DFT results

Q: What does GFN1-xTB (tight binding) give for GaAl2P2As [P3m1, No. 156]?
A: The volume is 22 Å³/atom.

Task: estimate the PET-OMat-S (machine-learned potential) result for Be12Ti [I4/mmm].
Answer: volume 9 Å³/atom

Q: What does rev-vdW-DF2 give for Cu2SnGeS6 [R3, No. 146]?
A: The energy of formation is -0.3 eV/atom.

Q: What does PBEsol give for In3SbAs2 [Imm2]?
A: The volume is 30 Å³/atom.

When AgInTe2 (I-42d) is measured, the smallest direct gap is 1.12 eV (300 K, absorption).
Task: estimate the SCAN result for chalcopyrite AgInTe2.
Answer: computed smallest direct gap 0.316 eV

Task: estimate the PET-OMat-S (machine-learned potential) result for K4CuP2 [R-3m] (remark: without LO-TO splitting).
Answer: top optical phonon 393 cm-1

Q: What does PBEsol give for BiVSe4 [Pnna, No. 52]?
A: The net moment is 0.0 μB/atom.

Q: What does B1WC give for GeBiTe3 [R-3, No. 148] (cell parameters taken from GeSbTe3)?
A: The computed band gap is 0.7 eV.

Task: estimate the LDA result for TiCr2S6 [C2/m, No. 12] (+1.5% strain along [010], no Poisson relaxation).
Answer: density of states within about 0.2 eV of the Fermi level 0.470 states/eV per atom, spin polarisation near the Fermi level 64.11 % and largest spin moment on one atom 2.643 μB

Q: What does HSE06 give for Co3Si [Pm-3m] (no spin) (remark: doubtful: it includes the strain energy of another functional's geometry)?
A: The energy relative to the ferromagnetic start is 629.9 meV per Co atom.

Task: estimate the PET-OMat-S (machine-learned potential) result for LuNi2Si3 [I4/mmm, No. 139].
Answer: shear modulus (Hill average) 75.23 GPa, Young's modulus (Hill average) 190.2 GPa, elastic constant C11 224.1 GPa, elastic constant C12 54.23 GPa, elastic constant C13 102.7 GPa and elastic constant C33 258.2 GPa

When TiS (P63/mmc) is measured, the formation enthalpy is -63.4 kcal/mol (298 K).
Task: estimate the MS-PBEl result for TiS [P63/mmc].
Answer: energy of formation -1.4 eV/atom